First-principles data

DD-RSH-CAM predicts that ScIn3Si4O14 (R-3m) has a calculated band-gap energy of 5.5 eV.